[r²SCAN ΔSCF on r²SCAN+rVV10 geometries] am-SiO2 with a surface OH concentration of 4.1 per nm², O atom (in a molecule with no bond to the surface; bonded to C and Si; one of 4 alike) of intact adsorbed Si(OEt)4, coverage 0.69 per nm² (remark: its lab check passed, but had no case like this; one small patch, and a learned potential made the glass; the surface is metastable, as it has a lower form): oxygen 1s ionisation energy referred to the adsorbate-free surface's vacuum level after calibration against a single measured line = 537.92 eV, ΔBE(O 1s) vs. the substrate peak = -0.28 eV, O 1s XPS shift due to initial-state effects, measured from the substrate's own peak = -0.35 eV, screening component of the substrate-referenced oxygen 1s binding-energy shift = 0.07 eV
[PBEsol ΔSCF on r²SCAN+rVV10 geometries] hydroxyl-terminated α-Al2O3(0001) at a bridging OH coverage of 15.3 nm⁻², surface O atom (bonded to H and 2 Al, and to Hf of the adsorbate; donating 2 H bonds to O; 0.1 Å above the adsorbate-free surface's top heavy atom) beside the adsorbed product of the step O-H* + HfBr4 → O-HfBr3* + HBr, coverage 0.73 per nm² (remark: its lab check passed, but had no case like this; the product may have lower forms): oxygen 1s ionisation energy referred to the adsorbate-free surface's vacuum level after calibration against a single measured line = 535.96 eV, ΔBE(O 1s) vs. the substrate peak = 1.62 eV
[r²SCAN ΔSCF on r²SCAN+rVV10 geometries] am-HfO2 with a surface OH concentration of 6.7 per nm², surface O atom (bonded to 2 H and Hf; donating an H bond to O, donating an H bond to S; 0.3 Å above the adsorbate-free surface's top heavy atom) beside reacted SOCl2 (split into ClO2S (with O from the slab, on Hf) and Cl (on Hf)), coverage 0.84 per nm² (remark: its lab check passed, but had no case like this; one small patch, and a learned potential made the glass; other products may be lower): oxygen 1s ionisation energy referred to the adsorbate-free surface's vacuum level after calibration against a single measured line = 538.37 eV, ΔBE(O 1s) vs. the substrate peak = 4.02 eV, O 1s XPS shift due to initial-state effects, measured from the substrate's own peak = 2.13 eV, screening component of the substrate-referenced oxygen 1s binding-energy shift = 1.89 eV